amorphous mixed oxide of indium, gallium and zinc in the atomic proportions 1:3:2, O atom (neighbours Ga at 1.83 Å (which has 4 O), Ga at 1.86 Å (4 O), Zn at 1.99 Å (4 O)), defect-free, melt-quenched sample 8, broadened by 1 eV, energy scale aligned to the experimental peak of ZnO by r2SCAN with half a core hole (remark: such values missed their lab check; a learned potential made the glass) => O K-edge onset energy (σ = 0.25 Mb) 532.80 eV, intensity-weighted mean energy of the O K-edge absorption (528–548 eV) 539.31 eV, photon energy of the 1st of 3 absorption maxima at the oxygen K edge 534.9 eV, O K-edge photoabsorption peak location (no. 2 of 3) 537.4 eV, energy position of peak 3 of 3 in the O K-edge absorption spectrum 544.4 eV
a-InGaZnO4 cooled at a rate of 270 × 10¹² K/s, O atom (neighbours Ga at 1.92 Å (which has 4 O), Zn at 2.16 Å (4 O), In at 2.16 Å (6 O), In at 2.23 Å (5 O); 1.53 Å from the defect) at an O vacancy (charge +2; the missing O was bonded to 1 In and 2 Ga; nearest metals Ga at 2.0 Å, In at 2.1 Å, In at 2.8 Å, Ga at 3.0 Å and Ga at 3.1 Å), 1 eV smearing, energy calibration from the experimental ZnO peak position by r2SCAN with half a core hole (remark: such values missed their lab check; a learned potential made the glass) => O K-edge onset energy (σ = 0.25 Mb) 532.13 eV, intensity-weighted mean energy of the O K-edge absorption (528–548 eV) 538.27 eV, photon energy of the 1st of 2 absorption maxima at the oxygen K edge 534.4 eV, O K-edge photoabsorption peak location (no. 2 of 2) 538.1 eV
non-crystalline In-Ga oxide of metal composition In:Ga = 1:5, O atom (neighbours Ga at 1.84 Å (which has 4 O), Ga at 1.90 Å (5 O), In at 2.13 Å (5 O)), defect-free, melt-quenched sample 5, broadened by 1 eV, energy scale aligned to the experimental peak of ZnO by r2SCAN with half a core hole (remark: such values missed their lab check; a learned potential made the glass) => O K-edge onset energy (σ = 0.25 Mb) 532.70 eV, intensity-weighted mean energy of the O K-edge absorption (528–548 eV) 538.78 eV, O K-edge NEXAFS peak energy (sole peak) 536.4 eV
amorphous mixed oxide of indium, gallium and zinc in the atomic proportions 2:2:1, O atom (neighbours Ga at 1.84 Å (which has 4 O), In at 2.11 Å (5 O), In at 2.22 Å (5 O)), defect-free, melt-quenched sample 6, broadened by 1 eV, energy scale aligned to the experimental peak of ZnO by LAK with a full core hole on r2SCAN geometries (remark: such values missed their lab check; a learned potential made the glass) => O K-edge onset energy (σ = 0.25 Mb) 531.66 eV, intensity-weighted mean energy of the O K-edge absorption (528–548 eV) 538.19 eV, photon energy of the 1st of 3 absorption maxima at the oxygen K edge 533.9 eV, O K-edge photoabsorption peak location (no. 2 of 3) 537.6 eV, energy position of peak 3 of 3 in the O K-edge absorption spectrum 544.2 eV
non-crystalline Ga-Zn oxide of metal composition Ga:Zn = 1:5, O atom (neighbours Zn at 1.93 Å (which has 4 O), Zn at 1.94 Å (4 O), Zn at 1.96 Å (4 O), Zn at 2.06 Å (5 O); 3.55 Å from the defect) at an O vacancy (charge 0; the missing O was bonded to 4 Zn; nearest metals Zn at 1.5 Å, Zn at 1.6 Å, Zn at 2.3 Å, Zn at 2.4 Å and Zn at 3.6 Å), 1 eV smearing, energy calibration from the experimental ZnO peak position by r2SCAN with half a core hole (remark: such values missed their lab check; a learned potential made the glass) => O K-edge onset energy (σ = 0.25 Mb) 531.64 eV, intensity-weighted mean energy of the O K-edge absorption (528–548 eV) 539.11 eV, photon energy of the 1st of 2 absorption maxima at the oxygen K edge 538.6 eV, O K-edge photoabsorption peak location (no. 2 of 2) 544.2 eV
amorphous mixed oxide of indium, gallium and zinc in the atomic proportions 1:4:1, O atom (neighbours Ga at 1.88 Å (which has 4 O), Zn at 2.03 Å (4 O), Zn at 2.03 Å (4 O), In at 2.14 Å (6 O)), defect-free, melt-quenched sample 1, broadened by 1 eV, energy scale aligned to the experimental peak of ZnO by r2SCAN with half a core hole (remark: such values missed their lab check; a learned potential made the glass) => O K-edge onset energy (σ = 0.25 Mb) 532.46 eV, intensity-weighted mean energy of the O K-edge absorption (528–548 eV) 539.19 eV, photon energy of the 1st of 3 absorption maxima at the oxygen K edge 534.3 eV, O K-edge photoabsorption peak location (no. 2 of 3) 537.7 eV, energy position of peak 3 of 3 in the O K-edge absorption spectrum 543.9 eV
amorphous In-Zn oxide (In:Zn = 5:1), O atom (neighbours In at 2.11 Å (which has 4 O), In at 2.15 Å (6 O), In at 2.18 Å (5 O), In at 2.38 Å (6 O)), defect-free, quenched sample 1, 1 eV broadening, energy scale calibrated to ZnO's measured peak by r2SCAN with half a core hole (remark: such values missed their lab check; a learned potential made the glass) => O K-edge onset energy (σ = 0.25 Mb) 531.78 eV, intensity-weighted mean energy of the O K-edge absorption (528–548 eV) 538.41 eV, photon energy of the 1st of 3 absorption maxima at the oxygen K edge 534.0 eV, O K-edge photoabsorption peak location (no. 2 of 3) 536.5 eV, energy position of peak 3 of 3 in the O K-edge absorption spectrum 547.3 eV
non-crystalline Ga-Zn oxide of metal composition Ga:Zn = 5:1, O atom (neighbours Ga at 1.83 Å (which has 4 O), Ga at 1.90 Å (4 O), Zn at 1.95 Å (4 O)), defect-free, melt-quenched sample 7, broadened by 1 eV, energy scale aligned to the experimental peak of ZnO by r2SCAN with a full core hole (remark: such values missed their lab check; a learned potential made the glass) => O K-edge onset energy (σ = 0.25 Mb) 532.68 eV, intensity-weighted mean energy of the O K-edge absorption (528–548 eV) 538.76 eV, O K-edge NEXAFS peak energy (sole peak) 537.8 eV
non-crystalline In-Zn oxide of metal composition In:Zn = 2:1, O atom (neighbours Zn at 1.95 Å (which has 4 O), Zn at 1.99 Å (4 O), In at 2.14 Å (5 O), In at 2.52 Å (6 O); 3.9 Å from the defect) at an O vacancy (charge +2; the missing O was bonded to 4 In; nearest metals In at 2.3 Å, In at 2.4 Å, In at 2.5 Å, In at 2.8 Å and Zn at 3.4 Å), 1 eV smearing, energy calibration from the experimental ZnO peak position by LAK with a full core hole on r2SCAN geometries (remark: such values missed their lab check; a learned potential made the glass) => O K-edge onset energy (σ = 0.25 Mb) 531.30 eV, intensity-weighted mean energy of the O K-edge absorption (528–548 eV) 538.34 eV, photon energy of the 1st of 4 absorption maxima at the oxygen K edge 533.0 eV, O K-edge photoabsorption peak location (no. 2 of 4) 536.6 eV, energy position of peak 3 of 4 in the O K-edge absorption spectrum 538.1 eV, O K-edge XAS peak position (4th of 4 peaks) 543.4 eV
amorphous mixed oxide of indium, gallium and zinc in the atomic proportions 3:1:2, O atom (neighbours Zn at 1.95 Å (which has 4 O), Ga at 1.96 Å (5 O), Zn at 1.97 Å (4 O), Zn at 2.07 Å (4 O)), defect-free, melt-quenched sample 7, broadened by 1 eV, energy scale aligned to the experimental peak of ZnO by r2SCAN with a full core hole (remark: such values missed their lab check; a learned potential made the glass) => O K-edge onset energy (σ = 0.25 Mb) 532.59 eV, intensity-weighted mean energy of the O K-edge absorption (528–548 eV) 538.74 eV, photon energy of the 1st of 4 absorption maxima at the oxygen K edge 534.5 eV, O K-edge photoabsorption peak location (no. 2 of 4) 537.9 eV, energy position of peak 3 of 4 in the O K-edge absorption spectrum 542.6 eV, O K-edge XAS peak position (4th of 4 peaks) 546.8 eV
amorphous-phase In2O3, O atom (neighbours In at 2.07 Å (which has 5 O), In at 2.12 Å (6 O), In at 2.15 Å (6 O); 2.21 Å from the defect) at an O vacancy (charge +2; the missing O was bonded to 3 In; nearest metals In at 2.0 Å, In at 2.1 Å, In at 2.2 Å, In at 3.4 Å and In at 3.6 Å), 1 eV smearing, energy calibration from the experimental ZnO peak position by LAK with a full core hole on r2SCAN geometries (remark: such values missed their lab check; a learned potential made the glass) => O K-edge onset energy (σ = 0.25 Mb) 531.39 eV, intensity-weighted mean energy of the O K-edge absorption (528–548 eV) 537.82 eV, photon energy of the 1st of 3 absorption maxima at the oxygen K edge 533.2 eV, O K-edge photoabsorption peak location (no. 2 of 3) 536.4 eV, energy position of peak 3 of 3 in the O K-edge absorption spectrum 539.6 eV
amorphous In-Ga-Zn oxide (In:Ga:Zn = 2:3:1), O atom (of a hydroxyl; neighbours In at 2.20 Å (which has 6 O), In at 2.24 Å (5 O), In at 2.26 Å (5 O); H at 0.980 Å; 0.98 Å from the defect) at interstitial H (charge +1; as a hydroxyl; nearest metals Zn at 2.5 Å, Ga at 2.6 Å, In at 2.6 Å, In at 2.7 Å and In at 2.7 Å), 1 eV broadening, energy scale calibrated to ZnO's measured peak by LAK with a full core hole on r2SCAN geometries (remark: such values missed their lab check; a learned potential made the glass) => O K-edge onset energy (σ = 0.25 Mb) 533.63 eV, intensity-weighted mean energy of the O K-edge absorption (528–548 eV) 539.27 eV, photon energy of the 1st of 2 absorption maxima at the oxygen K edge 535.4 eV, O K-edge photoabsorption peak location (no. 2 of 2) 539.1 eV